Calculated properties

Task: estimate the WC result for NaAgPdH4 (space group P42/mmc, No. 131) (remark: doubtful: it includes the strain energy of another functional's geometry).
Answer: formation energy -0.03 eV per atom